Calculated properties

crystal; symmetry; functional; compression modulus [GPa]
L12 TiIr3; Pm-3m; r2SCAN; 321